Calculated properties

## A-type lanthanum(III) oxide, migration of the $\mathrm{Fe_{La}}$–$\mathrm{V_{La}}$ pair, path: the lowest for long-range travel within one plane, charge -3
r2SCAN results
remark: a rival form or path lies close; the supercell may bias an open shell's anisotropy; it may have changed its form; not checked against measurements
hopping barrier for (001) biaxial strain of +2%: 1.491 eV

## HfO2 (Pca21), As migration by the interstitial mechanism, path: the lowest for long-range travel along one line, charge -1
r2SCAN results
remark: a rival form or path lies close; it may have changed its form; not checked against measurements
hopping barrier for (001) biaxial strain of +2%: 1.218 eV